First-principles data

We ran r2SCAN+rVV10 on the band of the bend of OH bonded to Si (the lower in wavenumber of 2 such; 3 modes per cell) on α-quartz SiO2(0001) with 9.7 geminal silanols per nm² (1.4 nm² cell) (remark: such values missed their lab check in r2SCAN+rVV10) and found that its harmonic wavenumber (intensity-weighted mean) is 1003 cm-1 and its harmonic wavenumber with D in place of H is 760 cm-1.